| formula | case | functional | remark | harmonic vibrational frequency (intensity-weighted average) [cm^-1] |
|---|---|---|---|---|
| 4H-SiC(0001):OH (1 OH per top Si) | band of the Si-O stretch of OH bonded to Hf and Si (2 modes per cell) at the reacting site after the step O-H* + HfCl4 → O-HfCl3* + HCl, computational cell 1.0 nm² in area | PBEsol | an idealized termination; the product may have lower forms | 758 |